DFT results

Within HISS, the (11-20) surface of RbLi2YCl6 (R-3) (13.0 Å film) is found to have an ionization potential of 8.76 eV.
A free-standing 2D crystal of InSb<sub>3</sub>STe<sub>5</sub> (#8) (1 layer) was studied in vdW-DF3-opt2 (remark: doubtful), where its ionization potential equals 5.28 eV.